Calculated properties

When NiAs-type MnSb (space group P63/mmc) is calculated with DFT-r2SCAN, the shear modulus of elasticity is 35 GPa and the E is 86 GPa.

We ran r2SCAN+rVV10 on CdIn2SiAs4 (space group I-42m) and found that its shear modulus of elasticity is 31 GPa and its E is 80 GPa.

We ran DFT-r2SCAN on NdTa3O9 (space group P2_1/m) and found that its shear modulus of elasticity is 93 GPa and its E is 230 GPa.

We ran DFT-r2SCAN on Mg3Pd4Au (space group Pmmm) and found that its shear modulus of elasticity is 48 GPa and its E is 128 GPa.

When Nb2Se2S (space group P2_1/m) is calculated with DFT-r2SCAN, the shear modulus of elasticity is 49 GPa and the E is 121 GPa.

We ran r2SCAN+rVV10 on Li2CeP2 (space group P-3m1) and found that its shear modulus of elasticity is 38 GPa and its E is 93 GPa.

When spinel CuInSnS4 (space group Imma) is calculated with DFT-r2SCAN, the shear modulus of elasticity is 36 GPa and the E is 93 GPa.

We ran DFT-r2SCAN on Ti2ReB2 (space group P4/mbm) and found that its shear modulus of elasticity is 203 GPa and its E is 484 GPa.

When MgNiF6 (space group R-3) is calculated with r2SCAN+U, the shear modulus of elasticity is 40 GPa and the E is 92 GPa.

When Ba2MnReO6 (space group Fm-3m) is calculated with DFT-r2SCAN, the shear modulus of elasticity is 63 GPa and the E is 165 GPa.

We ran DFT-r2SCAN on LaCuSe2 (space group P2_1/c) and found that its shear modulus of elasticity is 33 GPa and its E is 85 GPa.

When Hf3ZrO8 (space group P1) is calculated with DFT-r2SCAN, the shear modulus of elasticity is 100 GPa and the E is 258 GPa.

When Fe19Si12O48 (space group P-1) is calculated with r2SCAN+U, the shear modulus of elasticity is 65 GPa and the E is 168 GPa.

We ran DFT-r2SCAN on UWO5 (space group Pcca) and found that its shear modulus of elasticity is 70 GPa and its E is 180 GPa.

We ran DFT-r2SCAN on Zr4N (space group Cmce) and found that its shear modulus of elasticity is 64 GPa and its E is 162 GPa.

We ran DFT-r2SCAN on Hf6CoAl2 (space group P-62m) and found that its shear modulus of elasticity is 70 GPa and its E is 177 GPa.

We ran r2SCAN+U on Ni2Mn3O8 (space group R-3m) and found that its shear modulus of elasticity is 72 GPa and its E is 180 GPa.

We ran r2SCAN+U on Cu2WO5 (space group C2/m) and found that its shear modulus of elasticity is 23 GPa and its E is 61 GPa.

We ran DFT-r2SCAN on K2PtC2 (space group P-3m1) and found that its shear modulus of elasticity is 20 GPa and its E is 51 GPa.

When monticellite (CaMgSiO4) (space group Pnma) is calculated with DFT-r2SCAN, the shear modulus of elasticity is 59 GPa and the E is 150 GPa. In the lab, it shows a shear modulus of 55.2 GPa (monticellite (olivine), single crystal, 298 K, isotropic average).

We ran DFT-r2SCAN on HfMoSb4 (space group Cm) and found that its shear modulus of elasticity is 68 GPa and its E is 164 GPa.

When AlB2-type TiB2 (space group P6/mmm) is calculated with DFT-r2SCAN, the shear modulus of elasticity is 266 GPa and the E is 596 GPa. Experimentally, it has a shear modulus of 230 GPa (300 K) and a Young's modulus of 510 GPa (fiber).

When Sc2SbS (space group R-3m) is calculated with r2SCAN+rVV10, the shear modulus of elasticity is 55 GPa and the E is 135 GPa.

We ran r2SCAN+rVV10 on Mo2TcSe3I (space group P-1) and found that its shear modulus of elasticity is 34 GPa and its E is 86 GPa.